Compound & Case & Theory & Mean distance from P to 2 Si neighbours (for the defect's P) [Å] & Net spin moment [μB] \\
\hline
α-quartz silica & point defect P$_{\mathrm{O}}$, C1 geometry, q = -1 & DFT-r2SCAN & 2.091 & 0 \\